First-principles data

YScAlN3 in No. 6, neutral nitrogen vacancy defect (Vac_N) (site 3 of 6), 24-atom cell, chemical potentials of the pure elements; optB88-vdW (remark: doubtful: it includes the strain energy of another functional's geometry); formation energy: 4.3 eV
InAl2Sb3 in P3m1, (11-20) surface, 8.9 Å film; r²SCAN; E_surf: 0.5 J/m^2
ordered Sn0.4Ge0.2Si0.4 in No. 44, arsenic substituting for silicon (As_Si) (site 3 of 4), 12.5% As-doped; r²SCAN; density of electronic states g(E) within roughly 0.4 eV on either side of the Fermi level: 0.143 states/eV per atom
ordered Ge1.5Si1.5N4 in No. 9, neutral silicon vacancy defect (Vac_Si) (site 1 of 3), 28-atom supercell; PBE+D3(BJ); M_tot per cell: 4 μB; max. atomic spin moment ms: 0.646 μB
(100)-oriented Na4AgCl5 surface in No. 71, 8.0 Å thick film; GGA-PBE; E_surf: 0.3 J/m^2
ordered Hf0.5Ti0.5N in No. 10, vanadium substituting for titanium (site 2 of 2), 1/6 substitution; GGA-PBE; density of electronic states g(E) within roughly 0.4 eV on either side of the Fermi level: 0.410 states/eV per atom; spin polarisation near the Fermi level: -0.61 %; M_tot per cell: 1.142 μB; max. atomic spin moment ms: 1.477 μB
Ge2Hf3SiN8 in No. 6; GGA-PBEsol (remark: doubtful: the cell and its end members may not have kept one structure); formation energy referenced to the P21/m phases of GeSi2N4 and GeHf2N4: 80.5 meV atom⁻¹
R8 Ge in R-3, Ga substituting for Ge (site 2 of 2), 1 in 32; rev-vdW-DF2; density of electronic states g(E) within roughly 0.4 eV on either side of the Fermi level: 0.172 states/eV per atom
(100)-oriented ScGaO3 surface in No. 12, 12.5 Å thick film; GGA-PBEsol; IP: 6.5 eV
GaSe, 2D sheet; LDA; IP: 5.9 eV
GaAlO3 in No. 155; r²SCAN+D4; electron band mass: 0.34 m0
ordered Sb2Se1.5Te1.5 in No. 10; PBE+D3(BJ); bulk modulus B: 39 GPa